* La$_{8}$O$_{4}$SeS$_{7}$ [No. 1]: MACE-MPA-0 (machine-learned potential) E$_{form}$ -2.73 eV/atom
* triclinic Li4H4SeSO10 [P1]: GGA-PBEsol E$_{form}$ -1.56 eV/atom
* Mo$_{2}$WSn$_{6}$ [No. 21]: r²SCAN E$_{form}$ 0.34 eV/atom
* YScIn$_{2}$AlN$_{5}$ [No. 44]: LDA (remark: doubtful: it includes the strain energy of another functional's geometry) E$_{form}$ -1.11 eV/atom
* Cd$_{4}$Mg$_{2}$Zn$_{2}$Se$_{3}$Te$_{5}$ [No. 6]: GGA-PBE (remark: doubtful: it includes the strain energy of another functional's geometry) E$_{form}$ -0.61 eV/atom
* CuZnSe2 [R3m]: PET-OMAD-S (machine-learned potential) E$_{form}$ -0.35 eV/atom
* AuNiSn [I4/mmm]: GGA-PBEsol E$_{form}$ -0.16 eV/atom
* SnSe$_{2}$ [No. 227]: GGA-PBE (remark: doubtful: it includes the strain energy of another functional's geometry) E$_{form}$ -0.28 eV/atom [experimental value: SnSe2 (P-3m1): formation enthalpy = -124.7 kJ/mol, or -0.4308 eV/atom (298 K)]
* SiGe2N4 [P1]: LDA (remark: doubtful: it includes the strain energy of another functional's geometry) E$_{form}$ -0.79 eV/atom
* MoO3-II [P21/m], sheet, 1 layer: LDA (remark: doubtful: it includes the strain energy of another functional's geometry) E$_{form}$ -2.22 eV/atom
* ScInAlN3 [Cm]: GGA-PBE (remark: doubtful: it includes the strain energy of another functional's geometry) E$_{form}$ -0.79 eV/atom
* TiMoN [No. 109]: GGA-PBEsol E$_{form}$ -0.96 eV/atom
* zircon-type ThGeO$_{4}$: LDA E$_{form}$ -3.16 eV/atom
* Sr2HfSnO6 [I4/m]: LDA E$_{form}$ -3.16 eV/atom
* AuAlTe2 [R3m]: revPBE+D3(BJ) (remark: doubtful: it includes the strain energy of another functional's geometry) E$_{form}$ -0.03 eV/atom
* thortveitite-type Sc$_{2}$Si$_{2}$O$_{7}$: MACE-MPA-0+D3(BJ) (machine-learned potential) E$_{form}$ -3.40 eV/atom